First-principles data

## Cl/1H-WSe2 (one Cl atom, free-standing monolayer, one top-side V_Se)
RPBE-D3(0) on r2SCAN+rVV10 geometries results
remark: r2SCAN+rVV10 missed the one such barrier measured; bonds of the sheet break open; the atom probably desorbs more easily than it passes; partly strain, at r2SCAN+rVV10's lattice constant
barrier to pass through the sheet from where it lands, from above: 6.72 eV
penetration barrier from the lower side, relative to the initially adsorbed state: 5.25 eV

## β-Si3N4(0001) surface with 6.0 NH2/nm² and 6.0 NH/nm², reaction N-Zr(NMe2)3* + NH3 + NH3 → N-Zr(NH2)(NMe2)2* + HNMe2 + NH3 (co-reactant's ligand exchange; following N-H* + Zr(NMe2)4 → N-Zr(NMe2)3* + HNMe2; the grafted Zr is bonded to one NH and one NH2 of the surface), cell area 1.50 nm²
transition-state theory on HSE06-D3(BJ)//r2SCAN+rVV10 results
remark: r2SCAN+rVV10 missed its lab check on barriers; the products lie above the transition state
lg(k/s⁻¹) for passage over the barrier from the adsorbed state at 100 °C: -0.2
lg(k/s⁻¹) for passage over the barrier from the adsorbed state at 200 °C: 2.2
lg(k/s⁻¹) for passage over the barrier from the adsorbed state at 300 °C: 3.8
lg(k/s⁻¹) for passage over the barrier from the adsorbed state at 400 °C: 4.9

## α-cristobalite SiO2(101) with a single-silanol density of 4.9 nm⁻², band of the bend of OH bonded to Ru and Si (one mode per cell) at the reacting site after the step O-Ru(C5H5)(CO)2* + H2O → O-Ru(OH)(CO)2* + CpH (earlier: RuCpEt(CO)2 binds at O-H and loses Et as C2H6), 1.6 nm² surface cell
DFT (PBEsol) results
remark: not checked against measurements; the product may have lower forms
infrared intensity per cell for polarization perpendicular to the surface: 38 km/mol

## oxidation of the In–Sb bond in the InSb cluster model InCl2(H2O)-SbH2 by Br2 in aqueous solution, 3 additional explicit water molecules, 1 M etchant, stepwise oxidation
ωB97M-V/SMD//B3LYP-D4 results
remark: this method missed its lab check; the vibrations don't confirm a saddle; includes the metal's uptake of water; the metal may hold too few waters
TS2 electronic energy (In-Sb bond breaks, vs. free reactants): -248.3 kJ mol⁻¹